Computed values

| Formula | Space group | Theory | Incompressibility [GPa] |
|---|---|---|---|
| TiNiSb | F-43m | DFT (PBE) | 126 |
| CdTi2O5 | Cmcm | r2SCAN meta-GGA | 173 |
| CsHg4As3 | P4/mmm | r2SCAN meta-GGA | 27 |
| Al3VO6 | P-1 | r2SCAN+U | 247 |